First-principles data

PBEsol run on Ba2SH2 [I4/mmm] finished: CBM effective mass = 0.50 m0
PBEsol+D3 run on In₂SeS [R3m] finished: B0 = 35 GPa
HSE06 run on GaCuC₄N₄ [P4̄3m] finished: CBM effective mass = 2.24 m0
OFR2 run on CuClI [P-1], +1.5% uniaxial strain along [100] finished: calculated electronic band gap = 0.00 eV